First-principles data

Within r²SCAN, Y2Ni2CGe2 (C2/m) is found to have a DOS within ~0.2 eV of E_F of 0.599 states/eV per atom.